Calculated properties

Compound & Space group & System & Method & Remark & Result & measured \\
\hline
In$_2$Te$_2$Se & #44 & - & r²SCAN+rVV10 & - & E$_f$ -0.49 eV/atom & - \\
SmThAs2S2 & Pmma & - & DFT (PBE) & 4f moments left out & total magnetic moment per atom 0.00 Bohr magnetons per atom & - \\
SrCaCu$_2$N$_2$ & #115 & - & r2SCAN meta-GGA & - & E$_f$ -0.59 eV/atom & - \\
BaLu$_2$ZnO$_5$ & #62 & compare: mixture & PBEsol against the same mixture & - & formation energy with respect to competing phases (PBEsol) 3 meV/atom & - \\
KSnAs & P63mc & - & vdW-DF3-opt2 & - & ρ 4.12 g/cm³; E$_{hull}$ (compound itself excluded from the hull) -59 meV/atom & - \\
Li$_7$TmPt$_2$ & #191 & - & r2SCAN meta-GGA & - & ρ 5.87 g/cm³; DOS at the Fermi level 0.344 per eV per atom & - \\
NaGa$_4$ & #139 & - & r2SCAN meta-GGA & - & r2SCAN full-QHA average linear CTE at 300 K 23.8 ×10⁻⁶ K⁻¹; fraction of the positive thermal expansion cancelled by negative-Grüneisen phonons at 300 K (r2SCAN) 0.0 % & - \\
Sm$_2$O$_2$Te & #139 & - & DFT (PBE) & 4f moments left out & total magnetic moment per atom 0.00 Bohr magnetons per atom & - \\
BaLuF5 & I4/mcm & - & r2SCAN meta-GGA & - & E$_f$ -4.31 eV/atom & - \\
CaFeF$_5$ & #15 & - & r2SCAN meta-GGA & - & ρ 3.14 g/cm³; cohesive energy 4.89 eV/atom & CaFeF5 (P21/c): density 3.22 g/cm³ \\
CuIn$_2$TiO$_6$ & #1 & - & r²SCAN+U & - & volume per atom 11.5 Å³/atom & - \\
BaPtC2 & P4/nmm & - & HSE06 hybrid DFT & - & calculated electronic band gap 1.35 eV & - \\
AgReN$_2$ & #194 & - & r2SCAN meta-GGA & - & E$_f$ -0.05 eV/atom & - \\
KTaF$_6$ (potassium hexafluorotantalate(V)) & #63 & - & DFT (PBE) & - & ρ 2.52 g/cm³; E$_{hull}$ (compound itself excluded from the hull) 12 meV/atom; cohesive energy 5.27 eV/atom & - \\
As2Se2S & R-3m & - & diffusion Monte Carlo on cohesion (with LDA's fixed nodes) & - & atomisation energy per atom calculated with diffusion QMC 2.74 eV/atom & - \\
SrLu$_2$PtO$_5$ & #127 & - & HSE06 hybrid DFT & - & calculated electronic band gap 4.37 eV & - \\
Ge$_2$H$_3$I$_3$ & #1 & - & rev-vdW-DF2 & - & total magnetic moment per atom 0.00 Bohr magnetons per atom & - \\
chalcopyrite-ordered InGaAs$_2$ & - & - & r²SCAN+rVV10 & - & modulus of rigidity 37 GPa; modulus of elasticity in tension 93 GPa & - \\
Y$_4$MgCu$_2$Bi & #140 & - & r2SCAN meta-GGA & - & volume per atom 24.7 Å³/atom & - \\
LaPdIn$_4$ & #63 & - & r2SCAN meta-GGA & - & volume per atom 24.1 Å³/atom & - \\
LaTaN$_3$ & #55 & - & r2SCAN meta-GGA & - & E$_f$ -1.36 eV/atom & - \\
Cs$_9$Mn$_2$O$_2$F$_9$ & #139 & - & r²SCAN+U & - & volume per atom 23.9 Å³/atom & - \\
CsInSn$_2$S$_6$ & #162 & - & r2SCAN meta-GGA & - & volume per atom 31.0 Å³/atom & - \\
Li3SbS3 & Pna21 & - & r2SCAN meta-GGA & - & total magnetic moment per atom 0.00 Bohr magnetons per atom & - \\
perovskite YGaO$_3$ & #62 & NM calculation & r2SCAN meta-GGA & - & E$_f$ -3.00 eV/atom & - \\
Li$_2$CaPb & #225 & - & r2SCAN meta-GGA & - & bulk modulus 33 GPa & - \\
Ca$_5$Y$_4$O$_{11}$ & #12 & - & r2SCAN meta-GGA & - & E$_f$ -3.49 eV/atom & - \\
Ru$_2$ZrSi & #225 & - & r²SCAN+rVV10 & - & ρ 9.13 g/cm³; E$_{hull}$ (compound itself excluded from the hull) -9 meV/atom; cohesive energy 6.85 eV/atom & - \\
AsO$_2$Cl$_3$ & #7 & - & r²SCAN+D4 & - & ρ 2.37 g/cm³; E$_{hull}$ (compound itself excluded from the hull) 164 meV/atom & - \\
PaU2Sb2N3 & P4/nmm & - & r2SCAN meta-GGA & - & volume per atom 19.9 Å³/atom & - \\
Fr$_2$TaOF$_5$ & #107 & - & r²SCAN+rVV10 & - & calculated electronic band gap 5.53 eV & - \\
Cu2IrO3 & C2/m & - & r2SCAN meta-GGA & - & E$_f$ -0.64 eV/atom & - \\